Formula & Space group & System & Functional & Result \\
\hline
Fe2NiIrGe8 & Immm & - & SevenNet-l3i5 (machine-learned potential) & V/N 18 Å³/atom \\
chalcopyrite MgP₂Si & #122 & - & PBEsol+D3(BJ) & m_e* 0.34 m_0 \\
double perovskite Sr2AlTaO6 & Fm-3m & +2% uniaxial strain along [110] & AM05 & calculated band gap E_g 3.5 eV \\
Mo₄S₃Te₅ & #8 & +3% shear deformation between [001] and [010] & r²SCAN+rVV10 & average nearest-neighbour interatomic distance 2.529 Å; d_min(Te–first shell) 2.687 Å; first-shell Te bond distance (max.) 2.748 Å \\